Calculations on bismuth magnesium titanate [#14] with HSE06 yield a calculated E_gap of 3.39 eV.
With isotropic Eliashberg theory in PBEsol, we obtain for ThBi [Pm-3m] an isotropic Eliashberg Tc of 3.2 K.
Calculations on B3ClHf2 [#164] with r²SCAN+rVV10 yield a ΔEf of -1.28 eV per atom.
With HSE06, we obtain for lutetium oxybromide [#129] a calculated E_gap of 5.48 eV.
With r2SCAN, we obtain for Ca5P2Sb6 [#12] a mean atomic volume of 30.2 Å³ per atom.
Calculations on SnI2Cl6 [P-1] (element: Sn) with r2SCAN yield a maximum isomer shift difference Δδ between ¹¹⁹Sn sites of 0.00 mm/s and a ¹¹⁹Sn quadrupole splitting of 1.62 mm/s.
With r2SCAN, we obtain for ordered Sr0.25Ca0.75Bi [#221] a ΔEf of -0.67 eV per atom.
Calculations on BBiF6 [#2] with r²SCAN+rVV10 yield a crystal density of 4.77 g/cm³ and an E_coh per atom of 4.63 eV per atom.
With r²SCAN+rVV10, we obtain for Rb2PtICl3 [Amm2] a mean atomic volume of 33.5 Å³ per atom.
With r²SCAN with independent particles and HSE06's gap, we obtain for Cu2RbS4Ta [#28] an electronic contribution to the relative permittivity at the independent-particle level of 4.72, an Abbe number (νd) of 11.9, a polarization-dependent absorption edge shift of 0.03 eV, a maximum theoretical power conversion efficiency (PCE) of a solar absorber layer 500 nm thick of 1.5 % and an α(589 nm) of 0.00 per μm.
With r2SCAN, we obtain for BGe2Nb5 [#140] a spin polarization of the current (negative for minority spin) of 0.0 %, a smallest principal value of the plasma frequency tensor of 2.91 eV, a maximum directional plasma frequency ωp,max of 4.09 eV, a bulk resistivity times mean free path, ρ0λ of 18.0 10⁻¹⁶ Ω m², a ρλ along the best axis of 14.0 10⁻¹⁶ Ω m² and a worst-axis ρλ product of 21.1 10⁻¹⁶ Ω m².
With linear response in PBEsol, we obtain for PdH [Fm-3m] a total EPC strength of 1.76.
With r2SCAN, we obtain for CNSc2 [#166] a mean atomic volume of 12.1 Å³ per atom.
With r2SCAN, we obtain for Sr5Hg7Ti12O36 [Immm] a calculated Kane energy EP of the lowest direct interband transition of 0.03 eV.
With HSE06, we obtain for Ba3CaMoO7 [#11] a calculated Eg^dir of 3.11 eV.
Calculations on CsTlSeS2 [Cc] with DD-RSH-CAM with spin-orbit coupling yield a calculated energy by which the lowest direct gap exceeds the band gap with the DD-RSH-CAM functional of 0.01 eV.
Calculations on Cd3Cs4 [#176] with r2SCAN yield a crystal density of 2.86 g/cm³, an E_coh per atom of 0.88 eV per atom and a N(EF) of 0.771 per eV per atom.
With r2SCAN, we obtain for anti-Ruddlesden-Popper Ca4OSb2 a crystal density of 3.90 g/cm³ and an E_coh per atom of 4.18 eV per atom.
With r2SCAN, we obtain for CsCuNd2Se4 [#63] (remark: 4f moments left out) a net spin moment of 0.00 μ_B/atom.
With r²SCAN with independent particles and HSE06's gap, we obtain for Ba3Ga2N4 [#52] (gap: HSE06, wavelength: 589, thickness: 500) a polarization-dependent absorption edge shift of 0.18 eV, an α(589 nm) of 0.00 per μm, a maximum theoretical power conversion efficiency (PCE) of a solar absorber layer 500 nm thick of 5.2 % and an electronic contribution to the relative permittivity at the independent-particle level of 5.99.
Calculations on copper silver selenide [#129] with r²SCAN+rVV10 yield a ΔEf of -0.10 eV per atom.
With PBEsol, we obtain for GaMgSn [#216] a net spin moment of 0.00 μ_B/atom.
Calculations on stannite-type copper magnesium tin selenide with r²SCAN+rVV10 yield a calculated E_gap of 0.23 eV.
Calculations on HNbSe2 [#194] with optB86b-vdW yield a net spin moment of 0.00 μ_B/atom.